First-principles data

crystal & method & remark & formation energy (against CH4(g), NH3(g), SiH4(g), HI(g) and H2(g)) [eV] \\
\hline
SiIN(C(CH3)(NCH3))(CH3) adsorbed on Si-terminated CoSi2(111) & r2SCAN+rVV10//rev-vdW-DF2 & the same calculation in rev-vdW-DF2 missed its lab check & 1.55 \\